* FeCoB2 (space group Pmc21): r²SCAN bulk modulus 278 GPa
* calcium metaniobate (CaNb2O6) (space group Fm-3m): r2SCAN+rVV10 bulk modulus 211 GPa